Calculated properties

According to r²SCAN, Zr₉Sn₄C₆ (R3̄m) has a calculated density of 7.08 g/cm3, an energy relative to competing phases of 27 meV/atom, a cohesion energy of 6.66 eV atom⁻¹ and a D(E_F) of 0.27 per eV per atom.
According to r²SCAN, Tl₂O₃ (Ia3̄) has a calculated density of 10.18 g/cm3, a cohesion energy of 3.32 eV atom⁻¹ and a D(E_F) of 0.048 per eV per atom. Measurements on it find a density of 9.65 g/cm³ (288 to 298 K, brown form) and a cohesive energy of 3.12 eV per atom (heats of formation).
At the r2SCAN+rVV10 level, TlPO₄ (I4₁/amd) shows a calculated density of 6.98 g/cm3, an energy relative to competing phases of 39 meV/atom and a cohesion energy of 4.63 eV atom⁻¹.
At the r²SCAN level, Ti₉O₁₇ (C2/m) shows a calculated density of 3.95 g/cm3, an energy relative to competing phases of 34 meV/atom, a cohesion energy of 6.75 eV atom⁻¹ and a D(E_F) of 0.13 per eV per atom.
According to r2SCAN+rVV10, In₄W₆N₉ (P6̄2m) has a calculated density of 10.15 g/cm3, an energy relative to competing phases of 96 meV/atom, a cohesion energy of 5.87 eV atom⁻¹ and a D(E_F) of 0.15 per eV per atom.
At the r²SCAN level, ordered AlSe₀.₅S₀.₅ (R3m) shows a calculated density of 2.82 g/cm3, an energy relative to competing phases of 25 meV/atom and a cohesion energy of 4.08 eV atom⁻¹.
According to r2SCAN+rVV10, MgCdGe₂AsP₃ (P1) has a calculated density of 4.12 g/cm3, an energy relative to competing phases of 9 meV/atom and a cohesion energy of 3.39 eV atom⁻¹.
According to r²SCAN, Ti₂₆CuC₂₆ (Fm3̄m) (no spin) has a calculated density of 4.91 g/cm3, a cohesion energy of 6.96 eV atom⁻¹ and a D(E_F) of 0.221 per eV per atom.
At the r²SCAN level, Pt₂Tl₃Sn (Pn3̄m) shows a calculated density of 12.97 g/cm3, an energy relative to competing phases of 84 meV/atom, a cohesion energy of 3.68 eV atom⁻¹ and a D(E_F) of 0.36 per eV per atom.
At the rev-vdW-DF2 level, molybdenite (MoS₂) (P6₃/mmc) shows a calculated density of 4.91 g/cm3 and an energy relative to competing phases of 5 meV/atom. Experimentally, it has a density of 4.9982 g/cm³ (molybdenite, 299 K, X-ray diffraction).
At the r²SCAN level, La₃Ir₂O (C2/c) shows a calculated density of 9.51 g/cm3, an energy relative to competing phases of 104 meV/atom, a cohesion energy of 6.29 eV atom⁻¹ and a D(E_F) of 0.42 per eV per atom.
At the r²SCAN level, YV₃O₆ (C2/m) shows a calculated density of 4.75 g/cm3, an energy relative to competing phases of 52 meV/atom and a cohesion energy of 6.44 eV atom⁻¹.
At the r²SCAN level, Ag3(SO4)4 (I-42d) shows a calculated density of 4.06 g/cm3, an energy relative to competing phases of 57 meV/atom and a cohesion energy of 3.80 eV atom⁻¹.
According to r²SCAN, ErMgAg (P6̄2m) has a calculated density of 7.29 g/cm3, an energy relative to competing phases of -30 meV/atom and a D(E_F) of 0.74 per eV per atom.
According to r2SCAN+rVV10, TiTa2Si6 (Cmcm) has a calculated density of 7.32 g/cm3, an energy relative to competing phases of 150 meV/atom, a cohesion energy of 5.98 eV atom⁻¹ and a D(E_F) of 0.43 per eV per atom.
At the r²SCAN level, double perovskite LiBa₂IO₆ shows a calculated density of 6.08 g/cm3, an energy relative to competing phases of -43 meV/atom and a cohesion energy of 4.42 eV atom⁻¹.
At the r2SCAN+rVV10 level, Y2ON (I41/amd) shows a calculated density of 6.13 g/cm3, an energy relative to competing phases of 24 meV/atom, a cohesion energy of 6.74 eV atom⁻¹ and a D(E_F) of 0.23 per eV per atom.
At the r2SCAN+rVV10 level, TaS3 (P21/m) (no spin) shows a calculated density of 6.14 g/cm3 and a cohesion energy of 5.35 eV atom⁻¹. As measured, TaS3 (monoclinic, P21/m) has a density of 6.2 g/cm³ (X-ray diffraction).
At the r²SCAN level, cubic LuH₂ shows a calculated density of 9.45 g/cm3, a cohesion energy of 3.76 eV atom⁻¹ and a D(E_F) of 0.182 per eV per atom. Experiment gives LuH2 (Fm-3m) a density of 9.22 g/cm³ (fluorite).
At the r²SCAN level, BaMn₃O₄ (Cccm) shows a calculated density of 4.99 g/cm3, an energy relative to competing phases of 201 meV/atom, a cohesion energy of 4.86 eV atom⁻¹ and a D(E_F) of 0.07 per eV per atom.
According to B3LYP, Pt₇IrO₁₅F (P3₂) has a calculated density of 12.28 g/cm3 and an energy relative to competing phases of 115 meV/atom.
According to r²SCAN, Mg₂Ti₂N (P3̄m1) has a calculated density of 3.29 g/cm3, a cohesion energy of 4.34 eV atom⁻¹ and a D(E_F) of 0.52 per eV per atom.
At the r²SCAN level, La₂TbAu₂As₄ (Cm) shows a calculated density of 8.36 g/cm3, an energy relative to competing phases of 54 meV/atom and a D(E_F) of 0.27 per eV per atom.
According to HSEsol, Ca₇Zn₁₆GeSb₁₆ (C2/m) has a calculated density of 5.65 g/cm3 and an energy relative to competing phases of 23 meV/atom.
According to r²SCAN, Ti₆C₂N (P4₂/mnm) has a calculated density of 4.68 g/cm3, an energy relative to competing phases of 4 meV/atom, a cohesion energy of 6.33 eV atom⁻¹ and a D(E_F) of 0.57 per eV per atom.
According to r2SCAN+rVV10, La₄GaTe₃ (Cmmm) has a calculated density of 6.27 g/cm3, an energy relative to competing phases of 17 meV/atom, a cohesion energy of 5.00 eV atom⁻¹ and a D(E_F) of 0.50 per eV per atom.
According to r2SCAN+rVV10, Cs₂CuVTe₄ (Fddd) has a calculated density of 4.95 g/cm3, an energy relative to competing phases of -1 meV/atom and a cohesion energy of 3.33 eV atom⁻¹.
At the r2SCAN+rVV10 level, beta-P₄S₃I₂ shows a calculated density of 3.13 g/cm3, an energy relative to competing phases of -6 meV/atom and a cohesion energy of 3.07 eV atom⁻¹.
According to r²SCAN, ScGaO3 (C2/m) has a calculated density of 4.59 g/cm3, an energy relative to competing phases of 0 meV/atom and a cohesion energy of 6.05 eV atom⁻¹.
At the r²SCAN level, NiBi₃ (Pnma) shows a calculated density of 10.31 g/cm3, a cohesion energy of 2.85 eV atom⁻¹ and a D(E_F) of 0.579 per eV per atom. When it is measured, the density is 10.9 g/cm³ (single crystal, X-ray density, X-ray diffraction).
At the r2SCAN+U level, Cs₈Mo₃O₁₂(AsO₄) (P2₁) shows a calculated density of 4.32 g/cm3 and an energy relative to competing phases of 27 meV/atom.
According to r2SCAN+rVV10, GeS₂ (P4₂/nmc) (no spin) has a calculated density of 3.43 g/cm3 and a cohesion energy of 3.76 eV atom⁻¹. Experimentally, GeS2 (orthorhombic, Fdd2) has a density of 3.01 g/cm³. Experimentally, GeS2 (phase not stated) has a cohesive energy of 3.63 eV per atom (heats of formation).